Computed values

Crystal	Space group	Case	Method	Remark	Result
CaYCu2Ga4	Amm2	(010) surface, 10.6 Å film	HSEsol	-	work function 3.95 eV
(1 0 0)-oriented orthorhombic hafnium tungsten oxide HfWO4 surface	Cmmm	6.8 Å thick film	PBEsol	-	work function 4.41 eV
monoclinic magnesium zirconium oxide Mg2Zr3O8	C2/m	vanadium substituting for Zr (site 2 of 2), 1/6 substitution	r2SCAN	-	net spin moment of the cell 1 μB; largest spin moment on one atom 0.839 μB
cesium thallium manganese chloride Cs2TlMnCl6	-	(110)-oriented slab, slab thickness of about 8 Å, indexed in the ordered cell, Cl atoms nearest the surface replaced with Br	HSE06	-	largest spin moment on one atom 3.898 μB
La3Pt2NiIn3	P31m	neutral In vacancy, 27-atom cell	r2SCAN+rVV10	doubtful: the average over energy may be far from the value at the Fermi level itself, and can even change the other way	density of states within about 0.4 eV of the Fermi level 0.651 states/eV per atom
(0001)-oriented hexagonal intermetallic VPd3 surface	P6_3/mmc	6.6 Å thick film	PBEsol	-	magnetic moment 0.18 μB per atom
orthorhombic cobalt hafnium germanide Co2HfGe2	Fmmm	-	N12	-	density of states within about 0.4 eV of the Fermi level 0.657 states/eV per atom
tetragonal MnSn4TeSe4	I4/m	-	MACE-MPA-0 (machine-learned potential)	-	formation energy -0.38 eV per atom
RhNi2Te6	P-31m	(10-10) surface, 17.5 Å film	vdW-DF3-opt1	-	computed band gap 0.00 eV
orthorhombic intermetallic Zr2Co2Al	Immm	neutral Vac_Zr center, periodic cell with 30 atoms	AM05	-	density of states within about 0.4 eV of the Fermi level 0.906 states/eV per atom
VNi14Si	P4/mmm	neutral Ni vacancy (site 4 of 5), 32-atom cell, from the pure elements	PBEsol	-	formation energy 1.49 eV
Sc4BiAs2	P21/m	neutral Bi vacancy, 28-atom cell, from the pure elements	HSE06	doubtful: it includes the strain energy of another functional's geometry	formation energy 3.37 eV